When the CuAgO4(110) surface (Imma, No. 74) (4.1-Å-thick slab) is calculated with PBEsol, the theoretical band gap is 0.00 eV. When a neutral F vacancy (VF) in a sheet of WO2F2 (supercell size: 20 atoms) is calculated with PBEsol (remark: doubtful), the net spin moment of the cell is 0.108 μB and the largest spin moment on one atom is 0.019 μB. We ran PBE on MgZnGe2O6 (R3) and found that its shear modulus (Hill average) is 74.50 GPa, its Young's modulus (Hill average) is 193.8 GPa, its elastic constant C11 is 329.2 GPa, its elastic constant C12 is 133.5 GPa, its elastic constant C13 is 76.18 GPa and its elastic constant C33 is 255.6 GPa. We ran WC on Sb substituting for Ge (next to 4 Ge) in Ge3Si (R3m) (1 in 21) (remark: doubtful: it includes the strain energy of another functional's geometry) and found that its substitution energy is 0.96 eV. When the rocksalt LiH(001) surface (10.1-Å-thick slab) is calculated with PBE, the electron affinity is 1.75 eV. When Nb2Ta2As4Sb3P (Cm, No. 8) is calculated with PET-OMat-S (machine-learned potential), the shear modulus (Hill average) is 70.04 GPa, the Young's modulus (Hill average) is 174.2 GPa, the highest zone-centre vibration of the computed cell is 314.9 cm⁻¹ and the energy of mixing from TaNbAs2P2 and TaNbAs2Sb2 in the Cm structure is 25.43 meV/atom. When a neutral Hf-on-Ba antisite in Ba2HfZrO6 (P4/mmm) (30-atom cell) is calculated with PBEsol, the mean outward shift of the defect site's first shell of neighbours is -0.010 Å and the largest shift of a host atom is 0.367 Å. We ran PBEsol on a (10-10) thin film of MnSb (around 10 angstroms thick, outermost antimony swapped out for arsenic) and found that its net moment is 1.53 μB/atom. We ran PBE+D3(BJ) on an ultrathin sheet of InS (C2/m, No. 12) (number of layers: 1) and found that its hole mass (harmonic mean over directions) is 0.585 m_e. When PtNi2CoHf2Si4 (Cm, No. 8) is calculated with PBEsol, the density of states within about 0.4 eV of the Fermi level is 0.579 states/eV per atom, the spin polarisation near the Fermi level is -2.19 %, the largest spin moment on one atom is 0.227 μB and the energy of mixing from Hf2CoNi3Si4 and Hf2CoPt3Si4 in the Cm structure is -0.849 meV/atom. We ran LDA on the SnSi2C3(100) surface (Imm2, No. 44) (9.7-Å-thick slab) and found that its electron affinity is 5.10 eV. We ran PBE on the (001) surface of Zr3VO8 (Immm) (10.2 Å film) and found that its surface energy is 0.53 J/m2. We ran PBE+rVV10L on the NiFeTe2(11-20) surface (P-3m1, No. 164) (7.8-Å-thick slab) (remark: doubtful) and found that its density of states within about 0.2 eV of the Fermi level is 0.857 states/eV per atom. When TiHfS2Se2 (P2/m, No. 10) is calculated with PBE+D3(BJ), the volume is 21.1 Å³/atom. We ran PBEsol on N substituting for O (next to 4 Y) in Y3ScO6 (P3m1) (1 in 18) (remark: doubtful) and found that its largest spin moment on one atom is 0.550 μB. We ran r2SCAN on the (100) surface of Y2AlSi2 (Immm) (4.1 Å film) (remark: doubtful) and found that its density of states within about 0.2 eV of the Fermi level is 0.390 states/eV per atom.